Calculated properties

molybdenum disilicide (Pnma), (001) facet, top layer Mo, then Si by DFT (r2SCAN) -> surface energy per unit area 2.76 J m⁻²
monoclinic stannous fluoride, (101̄) facet, top layer F, then Sn by DFT (r2SCAN) -> surface energy per unit area 0.26 J m⁻²
Cd₃Tl₂Sb₃ (C2/m), (010) facet, top layer Cd₃Tl₂Sb₃, then Cd₃Tl₂Sb₃ by r2SCAN+rVV10 -> surface energy per unit area 0.52 J m⁻²
BaPtP (P2₁3), (110) facet, top layer Ba, then BaPtP by DFT (r2SCAN) -> surface energy per unit area 0.70 J m⁻²
Ag₆CoF₁₂ (R3̄), (112̄0) facet, top layer Ag, then F by DFT (r2SCAN) -> surface energy per unit area 0.37 J m⁻²
Sc2Ni (Fd-3m), (111) surface, ending in half a plane of Sc over 3 Sc by DFT (r2SCAN) -> surface energy per unit area 1.52 J m⁻²
Y2Ru2Si2C (C2/m), (001) surface, ending in Si over Ru by DFT (r2SCAN) -> surface energy per unit area 2.01 J m⁻²
YPdSi₂ (Pnma), (001) facet, top layer Si, then Y by DFT (r2SCAN) -> surface energy per unit area 1.37 J m⁻²